| Crystal | Symmetry | Method | Result |
|---|---|---|---|
| Sn2Si2CGe3 | Pmm2 | GGA-PBEsol | density of states within about 0.4 eV of the Fermi level 0.148 states/eV per atom |
| CrGe2SeS2 | Immm | r²SCAN | density of states within about 0.4 eV of the Fermi level 0.249 states/eV per atom; spin polarisation near the Fermi level 98.18 %; largest spin moment on one atom 3.799 μB |